Computed values

h-BN (space group P63/mmc), B on N's site next to B on N's site, at the measured lattice, charge -1, spin 1/2, about Cs symmetry, nucleus: N with 3 B at 1.44 to 1.45 Å, 3.61 Å from the atom with the most spin, mean of 2 alike by r2SCAN on HSE06 geometries (remark: in a test radical the isotropic part was over 25% off the all-electron value) -> ¹⁴N isotropic hyperfine coupling constant 1.72 MHz, ¹⁴N anisotropic hyperfine constant b (A∥ = a + 2b) 0.50 MHz
AlN, osmium incorporated on the aluminum sublattice (Os_Al), charge +2, spin 1/2, about Cs symmetry, nucleus: N with 1 Os at 1.88 Å and 3 Al at 1.95 to 1.98 Å, 1.88 Å from the atom with the most spin, mean of 2 alike by r2SCAN on HSE06 geometries (remark: in a test radical the isotropic part was over 25% off the all-electron value) -> ¹⁴N isotropic hyperfine coupling constant 3.96 MHz, ¹⁴N anisotropic hyperfine constant b (A∥ = a + 2b) 4.96 MHz
GaN, manganese–cadmium defect pair (Mn_Ga–Cd_Ga), charge 0, spin 3/2, about Cs symmetry, nucleus: N with 1 Mn at 1.79 Å, 2 Ga at 1.96 Å and 1 Cd at 2.26 Å, 1.79 Å from the atom with the most spin by hybrid DFT (HSE06) -> ¹⁴N isotropic hyperfine coupling constant -4.96 MHz, ¹⁴N anisotropic hyperfine constant b (A∥ = a + 2b) -1.87 MHz, quadrupolar coupling constant CQ for nitrogen-14 1.28 MHz, ηQ 0.41, site spin magnetisation (Voronoi-cell integration) -0.121 electrons, local s-channel spin population (PAW-sphere projection) -0.008 electrons
monoclinic ZrO₂ (space group P2₁/c, #14), yttrium–nitrogen defect pair (Y_Zr–N_O), charge +1, spin 1/2, on the O site with 3 Zr at a mean 2.09 Å, about C1 symmetry, nucleus: N with 1 O at 1.38 Å, 2 Zr at 2.17 to 2.28 Å and 1 Y at 3.02 Å, part of the defect and with the most spin by PBEsol on HSE06 geometries -> ¹⁴N isotropic hyperfine coupling constant 20.3 MHz, ¹⁴N anisotropic hyperfine constant b (A∥ = a + 2b) 35.2 MHz, quadrupolar coupling constant CQ for nitrogen-14 -6.29 MHz, site spin magnetisation (Voronoi-cell integration) 0.697 electrons
β-Si₃N₄ (space group P6₃/m, #176), aluminum–aluminum defect pair (Al_Si–Al_Si), charge -1, spin 1/2, about Cs symmetry, nucleus: N with 3 Si at 1.74 to 1.75 Å, 2.84 Å from the atom with the most spin, mean of 2 alike by hybrid DFT (HSE06) -> ¹⁴N isotropic hyperfine coupling constant 5.86 MHz, ¹⁴N anisotropic hyperfine constant b (A∥ = a + 2b) 4.51 MHz, quadrupolar coupling constant CQ for nitrogen-14 -1.59 MHz, ηQ 0.04, site spin magnetisation (Voronoi-cell integration) 0.077 electrons, local s-channel spin population (PAW-sphere projection) 0.003 electrons
m-HfO₂, nitrogen–magnesium defect pair (N_O–Mg_Hf), charge 0, spin 1/2, on the O site with 3 Hf at a mean 2.08 Å, about C1 symmetry, nucleus: N with 1 O at 1.37 Å, 2 Hf at 2.21 to 2.24 Å and 1 Mg at 2.37 Å, part of the defect and with the most spin by hybrid DFT (HSE06) -> ¹⁴N isotropic hyperfine coupling constant 30.4 MHz, ¹⁴N anisotropic hyperfine constant b (A∥ = a + 2b) 36.8 MHz, quadrupolar coupling constant CQ for nitrogen-14 -6.67 MHz, ηQ 0.48, site spin magnetisation (Voronoi-cell integration) 0.710 electrons, local s-channel spin population (PAW-sphere projection) 0.020 electrons
sinoite (Si₂N₂O), nickel incorporated on the silicon sublattice (Ni_Si), charge 0, spin 2, about C1 symmetry, nucleus: N with 2 Si at 1.69 Å and 1 Ni at 1.85 Å, 1.85 Å from the atom with the most spin by r2SCAN on HSE06 geometries (remark: in a test radical the isotropic part was over 25% off the all-electron value) -> ¹⁴N isotropic hyperfine coupling constant 11.7 MHz, ¹⁴N anisotropic hyperfine constant b (A∥ = a + 2b) -2.17 MHz
quartz (SiO₂) (space group P3₂21, #154), sodium–nitrogen defect pair (Naᵢ–N_O), charge -1, spin 1/2, about C1 symmetry, nucleus: N with 2 Si at 1.62 to 1.63 Å and 1 Na at 2.28 Å, part of the defect, 4.49 Å from the atom with the most spin by DD-PBE0 on HSE06 geometries (remark: this charge is never the stable one) -> ¹⁴N isotropic hyperfine coupling constant 0.72 MHz, ¹⁴N anisotropic hyperfine constant b (A∥ = a + 2b) 0.23 MHz, quadrupolar coupling constant CQ for nitrogen-14 1.32 MHz, site spin magnetisation (Voronoi-cell integration) 0.003 electrons